crystal	symmetry	case	theory	remark	EA [eV]	experiment
cubic CsK2Sb(110) surface	-	6.0 Å thick film	HSEsol	-	1.6	CsK2Sb (Fm-3m): electron affinity 1.1 eV
monoclinic In2Ga2BAs5(010) surface	Cm	4.0 Å thick film	HSE	-	3.5	-
monoclinic HgZnSe2(010) surface	Cm	6.2 Å thick film	GGA-PBEsol	-	4.3	-
monoclinic CsRbBi2S4(100) surface	C2	11.8 Å thick film	r²SCAN	-	2.9	-
rhombohedral InScO3(11-20) surface	R3m	5.1 Å thick film	r²SCAN	-	3.8	-
tetragonal Cu2ZnI4(101) surface	I-42m	5.3 Å thick film	GGA-PBEsol	-	2.8	-
MgCd4S5	I-4m2	(100) surface, 6.2 Å film	HSE	-	3.6	-
HfSnS4	-	P on the S site (next to 1 Hf and 2 Sn) in a sheet, 12.5% P doping	HSE	doubtful	5.6	-
RbK4F5	C2/m	(110) surface, 10.8 Å film	GGA-PBEsol	-	1.0	-
clinopyroxene NaScGe2O6(001) surface	-	8.0 Å thick film	HISS	-	3.1	-
SrSn2Se3	-	(010) film, about 11 Å thick (on the ordered crystal's own axes)	HSE12	-	3.3	-
BaGeOsO6	P312	(11-20) surface, 10.3 Å film	GGA-PBEsol	-	5.0	-
tetragonal CaAg2SnS4(100) surface	I-42m	9.2 Å thick film	GGA-PBEsol	-	4.1	-
Pd2GeO6	-	2D sheet	LAK	-	6.2	-
orthorhombic SnTeS4	Pmn21	2D sheet, 3-layer	LDA	-	5.3	-
cubic NaLi2Sb(110) surface	Fm-3m	7.2 Å thick film	r²SCAN	-	3.2	-
Sr2SbBr	I41/amd	(100) surface, 9.7 Å film	r²SCAN	-	2.0	-
tetragonal Ba4SbTe2Cl(100) surface	I4/mmm	13.7 Å thick film	HSE	-	2.3	-
orthorhombic KNa2P(100) surface	Pmmn	4.9 Å thick film	LDA	-	2.5	-
trigonal CaCu2S2(11-20) surface	P-3m1	15.4 Å thick film	r2SCAN+D4	-	2.4	-
Mg2ZnO3	Cmc21	(110) surface, 9.8 Å film	HSE	-	2.7	-
monoclinic BaPdO3(010) surface	C2/m	5.6 Å thick film	r²SCAN	-	3.1	-
Ag2S3	Fdd2	(100) surface, 12.0 Å film	HISS	-	4.1	-
Bi2Se2Te	-	S on the Se site (3-fold site) in a sheet, 12.5% S doping	BLYP	doubtful	4.1	-